Calculated properties

Re (space group P63/mmc), free-standing 4.02 nm thick (0001) film, 18 atomic layers by RPBE on rescaled r2SCAN geometries (remark: a lower magnetic state may have been missed) -> electronic density of states at the Fermi energy, N(EF) 0.719 states/(eV atom)
orthorhombic Cu-Al compound Cu3Al (space group Pmmn), isolated [100] wire in vacuum, 0.63 nm in diameter,, a shorter than b, 11 atoms per repeat, as Al3Cu8 by DFT (r2SCAN) -> electronic density of states at the Fermi energy, N(EF) 0.538 states/(eV atom)
cubic Cu (space group Fm-3m), randomly distributed substitutional Mo on Cu sites, 12.0 per 100 host sites, ferromagnetic initial configuration by DFT (PBEsol) (remark: relaxed without spin) -> electronic density of states at the Fermi energy, N(EF) 0.50 states/(eV atom)
orthorhombic palladium silicide (PdSi) (space group Pnma), isolated [010] wire in vacuum, 0.99 nm in diameter,, 18-atom Pd9Si9 repeat unit by DFT (r2SCAN) -> electronic density of states at the Fermi energy, N(EF) 0.313 states/(eV atom)
cubic Rh (space group Fm-3m), randomly distributed substitutional S on Rh sites, defect-to-lattice-site ratio 2.9:100 by LDA on PBEsol geometries (remark: not fully relaxed) -> electronic density of states at the Fermi energy, N(EF) 1.2 states/(eV atom)
orthorhombic titanium silicide (TiSi2) (space group Fddd), randomly distributed substitutional Ru on Ti sites, 9% of Ti sites, equivalent to 2.9 per 100 total lattice sites by r2SCAN on PBEsol geometries -> electronic density of states at the Fermi energy, N(EF) 0.30 states/(eV atom)
cubic titanium nitride (TiN) (space group Fm-3m), randomly distributed substitutional F on N sites, 6% of N sites, equivalent to 2.9 per 100 total lattice sites by LDA on PBEsol geometries -> electronic density of states at the Fermi energy, N(EF) 0.41 states/(eV atom)
cubic cobalt silicide (CoSi2) (space group Fm-3m), randomly distributed substitutional Al on Si sites, 18% of Si sites, equivalent to 12.1 per 100 total lattice sites by r2SCAN on PBEsol geometries -> electronic density of states at the Fermi energy, N(EF) 0.47 states/(eV atom)
Ru54Al36O10 with an amorphous structure, structure obtained by quenching the liquid by DFT (PBEsol) (remark: its elements have begun to separate, so it may depend on the cell's size; a learned potential made the glass) -> D(EF) 0.68 states/(eV atom)
trigonal Cu-Al compound Cu2Al3 (space group P-3m1), freestanding 1.43-nm-thick (11-20)-oriented thin film, 7-layer slab by DFT (r2SCAN) -> electronic density of states at the Fermi energy, N(EF) 0.239 states/(eV atom)
hexagonal Ru (space group P63/mmc), randomly distributed substitutional Sn on Ru sites, defect-to-lattice-site ratio 6.2:100 by DFT (PBEsol) -> electronic density of states at the Fermi energy, N(EF) 0.82 states/(eV atom)
trigonal tantalum nitride (Ta2N) (space group P-3m1), freestanding 2.94-nm-thick (0001)-oriented thin film, 18 atomic planes, both surfaces ending in Ta 1.26 Å above the adjacent N plane as cut by DFT (r2SCAN) -> electronic density of states at the Fermi energy, N(EF) 0.447 states/(eV atom)
orthorhombic nickel silicide (NiSi) (space group Pnma), randomly distributed substitutional Zr on Si sites, 24% of Si sites, equivalent to 12.0 per 100 total lattice sites by LDA on PBEsol geometries (remark: the lattice partly rebuilt itself on relaxing; a cell changed shape, which a film might not allow; not fully relaxed) -> electronic density of states at the Fermi energy, N(EF) 0.46 states/(eV atom)
orthorhombic cobalt silicide (Co2Si) (space group Pnma), anti-site disordering, chemical long-range order 0.74 (1 ordered, 0 random), spin-polarized from a ferromagnetic start by r2SCAN on PBEsol geometries (remark: any ferromagnetism of this host is weak, and may not be real; this functional tends to overestimate metals' moments) -> electronic density of states at the Fermi energy, N(EF) 0.55 states/(eV atom), energy per atom relative to the perfect crystal 0.113 eV/atom
Ni2Al3 (space group P-3m1), randomly placed F atoms on Ni sites, 6.0 per 100 lattice sites, or 15% of the Ni sites by r2SCAN on PBEsol geometries (remark: many defects may have changed form on relaxing) -> electronic density of states at the Fermi energy, N(EF) 0.24 states/(eV atom)
Ni36Al54C10 with an amorphous structure, structure obtained by quenching the liquid by DFT (PBEsol) (remark: some light atoms bonded to each other; not fully relaxed; a learned potential made the glass) -> D(EF) 0.34 states/(eV atom)
hexagonal Co (space group P63/mmc), N atoms randomly occupying interstitial sites, 12.0 per 100 host sites, ferromagnetic initial configuration by r2SCAN on PBEsol geometries (remark: this functional tends to overestimate metals' moments) -> electronic density of states at the Fermi energy, N(EF) 0.79 states/(eV atom)
cubic nickel silicide (Ni3Si) (space group Pm-3m), random vacancies on the Si sublattice, 23% Si-site defects, equivalent to 5.8 in every 100 lattice sites, spins initialized ferromagnetically by r2SCAN on PBEsol geometries (remark: this functional tends to overestimate metals' moments) -> electronic density of states at the Fermi energy, N(EF) 0.64 states/(eV atom)
trigonal Pd-Al compound Pd2Al3 (space group P-3m1), freestanding 1.05-nm-thick (11-20)-oriented thin film, 5-layer slab by PBEsol on rescaled r2SCAN geometries -> electronic density of states at the Fermi energy, N(EF) 0.333 states/(eV atom)
W54N36O10 with an amorphous structure, structure obtained by quenching the liquid by LDA on PBEsol geometries (remark: a learned potential made the glass) -> D(EF) 0.42 states/(eV atom)
NbAs (space group I41md), free-standing 1.13 nm thick (112) film, 10 atomic layers, unlike faces with the top one Nb-terminated, with 3.2 Cl atoms/nm² adsorbed in an ordered layer on the top face by RPBE on rescaled r2SCAN geometries (remark: functionals differ widely on its moments; another spin state competes) -> DOS at EF per conductor atom 0.587 states/(eV atom)
Pt2Si (space group I4/mmm), free-standing 1.89 nm thick (001) film, 13 atomic layers, both faces Si-terminated by PBEsol + non-self-consistent spin-orbit coupling on rescaled r2SCAN geometries -> electronic density of states at the Fermi energy, N(EF) 0.435 states/(eV atom)
Al3Zr (space group I4/mmm), free-standing 0.83 nm thick (101) film, D023 structure, 17 atomic layers, both faces Al-terminated and cut 0.49 Å above the next Al layer by DFT (r2SCAN) -> electronic density of states at the Fermi energy, N(EF) 0.552 states/(eV atom)
tetragonal Cu-Al compound CuAl2 (space group I4/mcm), randomly distributed substitutional Zr on Al sites, 9% of Al sites, equivalent to 6.2 per 100 total lattice sites by DFT (PBEsol) (remark: many defects may have changed form on relaxing; not fully relaxed) -> electronic density of states at the Fermi energy, N(EF) 0.35 states/(eV atom)